Simulation summary

Crystal, Space group, Method, Theoretical energy band gap [eV]
AuNaKRbF6, #216, SOGGA, 0.0
CdPbSSe, #8, HSE06, 0.8